Calculated properties

r2SCAN+rVV10 run on KHg2InBr8 [P-1, triclinic] finished: Vzz(Hg) = -33.6 ×10²¹ V/m², asymmetry parameter η of the Hg EFG tensor = 0.61
r2SCAN + spin-orbit coupling run on MgFeGe4 [I4/mcm, tetragonal] finished: mL(Fe) with spins along the c direction = 0.020 Bohr magnetons, Fe orbital moment for magnetization along the a axis = 0.044 Bohr magnetons
r2SCAN + spin-orbit coupling run on LaAuSb [P63/mmc, hexagonal], positive charge carriers (holes) (remark: The undoped crystal's own electrons and holes change the coefficient by 10 μV/K or more up to 10²⁰ per cm³ at 300 K, up to 10²⁰ at 600 K and up to 10²⁰ at 900 K, and the second set's often at heavier doping and lower temperature too. Those values, of which some even have their sign reversed, hang on the overlap, and on giving electrons and holes the same relaxation time. r2SCAN can close a real gap) finished: maximum power factor divided by relaxation time at room temperature = 2.2 ×10¹⁰ W/(m K² s), maximum power factor divided by relaxation time at 900 K = 13 ×10¹⁰ W/(m K² s)
r2SCAN + spin-orbit coupling run on HfGeTe [P4/nmm, tetragonal] (remark: The undoped crystal's own electrons and holes change the coefficient by 10 μV/K or more up to 10²¹ per cm³ at 300 K, up to 10²¹ at 600 K and up to 10²¹ at 900 K, and the second set's often at heavier doping and lower temperature too. Those values, of which some even have their sign reversed, hang on the overlap, and on giving electrons and holes the same relaxation time. r2SCAN can close a real gap. HSE06 gives these bands no gap) finished: intrinsic thermopower at room temperature with a scattering rate proportional to the density of states = 6 uV/K, intrinsic thermopower at 600 K with a scattering rate proportional to the density of states = 11 uV/K
r2SCAN + spin-orbit coupling run on MgWF6 [R-3, rhombohedral] (remark: may be wrong, to judge by measurements) finished: magnetocrystalline anisotropy energy per unit volume = -46.5 MJ/m³, E_MCA = -31 meV per magnetic atom
r2SCAN with HSE06 band edges run on M-Nb2O5 [I4/mmm, tetragonal], missing O atom (VO), 16l site at (0.07, 0.21, 0), under the defect's most favorable growth conditions (remark: further charges may be stable; By its imaginary polar vibration the perfect crystal would distort at 0 K, and these numbers are for the undistorted form) finished: E_form (EF at midgap) = -1.02 eV
r2SCAN with HSE06 band edges run on W contact to CdZnTe2(110) (remark: this method failed a lab check: a barrier's change between two contacts on one III–V crystal; this method failed a lab check: a barrier's change between two nitrides or other such compounds on Si or Ge) finished: n-SBH = 0.27 eV, p-SBH = 1.21 eV
r2SCAN+rVV10 run on Cs2OsBr2F4 [Fmmm, orthorhombic] finished: Vzz(Os) = 28.4 ×10²¹ V/m², asymmetry parameter η of the Os EFG tensor = 0.29
r2SCAN+rVV10 run on Sr8AuSb5 [I-4, tetragonal], 197Au Mössbauer resonance finished: nuclear quadrupole splitting of Au = -0.35 mm/s, Vzz(Au) = -3.26 ×10²¹ V/m², asymmetry parameter η of the Au EFG tensor = 0.00
GW (G₀W₀@r2SCAN) run on YCuS2 [Pnma, orthorhombic] finished: calculated Eg = 2.89 eV
DFT (r2SCAN) run on Sc5AuSb2 [Pbam, orthorhombic] finished: Vzz(Au) = 15.9 ×10²¹ V/m², asymmetry parameter η of the Au EFG tensor = 0.37, Au quadrupolar coupling magnitude = 210 MHz, highest-frequency Au NQR line = 107 MHz
r2SCAN+rVV10 run on Cd(0001)/SrO(001) interface finished: interfacial distance = 2.98 Å
DFT (r2SCAN) run on hexagonal GeO2, H–P complex (H_i–P_Ge) (remark: the host may rearrange around P_Ge–H_i(0)) finished: E(0/+2) - E_VBM = 2.98 eV
r2SCAN+rVV10 run on NbP(001) on top of SrCeN2(10-14) finished: minimum distance across the interface d_min = 3.01 Å, interfacial dipole shift = 1.55 eV
r2SCAN+rVV10 run on InGaP2(001) [zincblende (100)] covered by GaP(100), fit 3 (remark: not checked against measurements) finished: VBM of GaP relative to InGaP2 = -0.15 eV
r2SCAN+rVV10 with HSE06 band edges run on GeSeS [P21/c, monoclinic], native S interstitial (S_i), under the most favorable growth conditions for the defect finished: formation energy (charge +2, Fermi level at VBM) = 0.42 eV